First-principles data

At the r2SCAN+rVV10 level, ZrCp(NMe2)3 adsorbed on bare Ru(0001) (coverage 0.99 per nm², intact) (remark: partly dissociated, with a bond stretched by over 18%) shows an adsorbate strain energy (distortion/interaction analysis) of 4.36 eV and a ΔE_int of the deformed adsorbate and slab of -8.79 eV.